Computed values

Within r²SCAN+rVV10, RbTiSe3 (P-1) is found to have a conduction-band effective mass at 8° from the a axis of 0.78 m_e, an electron effective mass along a direction 10° from the reciprocal axis c* of 1.8 m_e and an effective mass of electrons (8° from the normal to the a–c plane) of 20 m_e.
MgCdSe2 (Cm) was studied in r²SCAN+rVV10, where its electron effective mass at 14° from the normal to the bc plane equals 0.16 m_e, its electron effective mass along b equals 0.18 m_e and its conduction-band effective mass at 14° from the c axis equals 0.19 m_e.